Calculated properties

* SrY2Ag2Al7 (space group C2/m), neutral Sr interstitial, 36-atom cell, from the pure elements: r²SCAN formation energy 4.4 eV
* Ag3Pd2Mg3 (space group P-62m), (10-10) surface, 18.8 Å thick film: HSE06 density of states within about 0.2 eV of the Fermi level 0.283 states/eV per atom
* Ga5Mg2 (space group I4/mmm), neutral Ga monovacancy (V_{Ga}) (8-fold site), 28-atom simulation cell: r²SCAN density of states within about 0.4 eV of the Fermi level 0.287 states/eV per atom
* Sn2Ge2Si9C (space group Cm): HSE06 volume 20 Å³ per atom
* Be2Hf (space group P6/mmm), (11-20) surface, 7.5 Å film: HSE06 work function 4.4 eV
* Pd4TiHfO12 (space group C2/m): GW (G0W0@r2SCAN) computed band gap 2.0 eV
* AlIr2Mo (space group P4/mmm), (110) surface, 8.0 Å thick film: WC density of states within about 0.2 eV of the Fermi level 0.768 states/eV per atom
* Ti2Si2MoC5 (space group R3m), neutral Ti-on-Si antisite (Ti_{Si}) (site 2 of 2), 40-site supercell, all Δμ = 0 relative to the elemental phases: GGA-PBEsol formation energy 0.2 eV